Relaxed structures from a DFT study of these cases:
- the reaction Pd* + Cl* + HI(g) → PdI* + HCl(g) at a top Pd atom (originally bonded to 4 Cl) on α-PdCl2(110)
- the reaction PdI* + Cl* → Pd vacancy + PdClI(g) at a top Pd atom (originally bonded to 4 Cl) on α-PdCl2(110)
- the reaction Pd* + 2 Cl* → Pd vacancy + PdCl2(g) at a top Pd atom (originally bonded to 4 Cl) on α-PdCl2(110)
- the reaction Pd* + 2 Cl* + HI(g) → Pd vacancy + PdClI(g) + HCl(g) at a top Pd atom (originally bonded to 4 Cl) on α-PdCl2(110)
- the vacancy left by removing a top Pd atom (originally bonded to 4 Cl) and 2 Cl on α-PdCl2(110)
- the etch reaction PdCl2(s) + HI(g) → PdClI(g) + HCl(g) of bulk PdCl2 (Pnnm)
- a top Pd atom (originally bonded to 4 Cl) carrying 1 I (the surface has 1 Cl fewer) on α-PdCl2(110)

They can include metastable forms and reference structures, such as a clean host or a free molecule. Learned potentials proposed many of the starting structures, and made any amorphous part.

A slab (47 Cl, 1 I and 24 Pd atoms), relaxed in r2SCAN+rVV10 with the first 20 atoms held:
72
Lattice="13.2985 0 0 6.4494 11.6299 0 0 0 30" pbc="T T F"
Cl 9.604 1.729 6
Cl 7.892 4.637 6
Cl 6.179 7.544 6
Cl 17.766 10.452 6
Cl 6.134 1.641 6.928
Cl 4.422 4.548 6.93
Cl 16.008 7.456 6.928
Cl 14.296 10.364 6.93
Pd 11.44 0.853 7.105
Pd 3.921 2.296 7.088
Pd 9.727 3.76 7.105
Pd 15.507 5.203 7.088
Pd 8.015 6.668 7.105
Pd 13.795 8.111 7.088
Pd 6.303 9.575 7.104
Pd 12.083 11.018 7.088
Cl 3.413 0.039 7.16
Cl 1.701 2.946 7.162
Cl 13.287 5.854 7.16
Cl 11.575 8.761 7.162
Cl 11.595 2.9 8.164
Cl 9.887 5.813 8.156
Cl 8.177 8.719 8.155
Cl 6.456 11.625 8.164
Cl 8.543 1.101 9.513
Cl 6.838 4.013 9.492
Cl 5.125 6.925 9.489
Cl 16.702 9.827 9.515
Cl 5.103 1.037 10.367
Cl 14.978 6.85 10.368
Cl 3.398 3.948 10.517
Cl 13.271 9.762 10.5
Pd 10.396 0.237 10.598
Pd 2.893 1.692 10.594
Pd 8.69 3.15 10.582
Pd 14.479 4.6 10.594
Pd 6.982 6.058 10.568
Pd 12.767 7.505 10.584
Pd 5.268 8.963 10.581
Pd 11.053 10.416 10.584
Cl 12.26 5.249 10.656
Cl 8.834 11.067 10.654
Cl 13.983 2.35 10.825
Cl 10.558 8.164 10.803
Cl 10.532 2.28 11.685
Cl 8.835 5.199 11.655
Cl 7.133 8.097 11.652
Cl 18.696 10.994 11.686
Cl 5.797 3.403 12.928
Cl 4.088 6.314 12.924
Cl 7.497 0.485 12.961
Cl 15.652 9.212 12.964
Cl 4.187 0.448 13.845
Cl 14.019 6.334 13.846
Pd 5.909 5.428 14.035
Pd 7.59 2.508 14.071
Cl 11.254 4.734 14.112
Pd 11.811 6.971 14.115
Pd 17.471 8.315 14.069
Pd 10.121 9.839 14.113
Cl 7.893 10.436 14.109
Pd 15.727 11.21 14.114
Pd 1.938 1.058 14.171
Pd 13.462 4.072 14.172
Cl 12.345 9.218 14.206
Cl 2.366 3.339 14.269
Cl 9.612 7.607 14.445
I 12.8 1.653 14.664
Cl 7.692 4.525 15.201
Cl 5.988 7.428 15.195
Cl 9.3 1.565 15.316
Cl 17.469 10.264 15.319

A molecule (1 Cl, 1 I and 1 Pd atoms), relaxed in r2SCAN+rVV10:
3
pbc="F F F"
Pd 0.353 0.707 -0.664
Cl -0.235 0.994 1.405
I -0.118 -1.701 -0.741

A molecule (1 Cl, 1 I and 1 Pd atoms, net moment 2 μB), relaxed in r2SCAN+rVV10:
3
pbc="F F F"
Pd -0.038 -0.076 -0.009
Cl -0.98 -2.037 -0.337
I 1.017 2.113 0.346
